Compound & Symmetry & System & Theory & Result \\
\hline
NaPt$_{3}$O$_{4}$ & Pm-3n & - & LDA & density of electronic states g(E) within roughly 0.4 eV on either side of the Fermi level 0.270 states/eV per atom \\
HfTiN2 & R-3m & (11-20) surface, 7.7 Å film & PET-OMAD-S (machine-learned potential) & surface energy per unit area 2.8 J m-2 \\
Cs$_{2}$AuBr$_{7}$ (100) surface & I4/mmm & film thickness 11.9 Å & r2SCAN & VBM depth below vacuum 6.5 eV \\
NdTlS$_{2}$ & R-3m & - & HSE06 & total magnetic moment per atom 0.8 μB per atom \\